DFT-PBEsol gives Ga₂Al₄Sb₃As₃ [P3m1] a cell volume per atom of 25.7 Å3/atom.